Computed values

- BaHfO2S [P4mm], Fe substituting for Hf, 1 in 8: HSEsol (remark: doubtful) calculated widest gap near the Fermi level 1.373 eV
- NbP [I41md], (110) surface, 4.7 Å film: GGA-PBEsol work function 4.70 eV
- zinc-blende HfC [F-43m], neutral Hf vacancy, 32-atom cell, Hf-rich: r²SCAN defect formation energy 8.70 eV
- TiNbN2 [I41/amd], (001) surface, 8.6 Å film: r²SCAN density of states within about 0.2 eV of the Fermi level 0.432 states/eV per atom
- Al₃As₂Sb [Imm2, #44], neutral Sb(As), 30 atoms per supercell, pure elements as reference: GGA-PBEsol defect formation energy 0.74 eV
- MgZn2Cd2O5 [Cm]: HSE calculated band gap 1.99 eV
- ordered Ga₀.₅Al₀.₃₇₅In₀.₁₂₅Sb [R3m, #160]: SevenNet-l3i5 (machine-learned potential) energy of formation -0.14 eV/atom
- alpha-cristobalite SiO₂, Sb(Si), 12.5% Sb substitution: PBE+D3 net spin moment of the cell 1 μB, largest spin moment on one atom 0.180 μB
- tantalum ruthenium oxide (TaRuO₄) [Pmmm, #47]: SevenNet-0 (machine-learned potential) bulk modulus 233 GPa
- ordered Sn₀.₅Si₀.₅O₂(010) [Cmmm, #65], slab thickness = 12.9 Å: GGA-PBE electron affinity 5.70 eV
- intermetallic Ni₃Al₅ [C2/m, #12], Fe(Ni) (site 2 of 2), 16.7% Fe substitution: GGA-PBEsol lattice constant a 9.309 Å, lattice constant b 5.427 Å, lattice constant c 4.400 Å, mean distance from the doped site to its 12 nearest neighbours 2.638 Å, change in volume per atom 0.161 %
- gallium aluminum arsenide (Ga₂AlAs₃) [Imm2, #44]: GGA-PBE (remark: doubtful: it includes the strain energy of another functional's geometry) energy of formation -0.39 eV/atom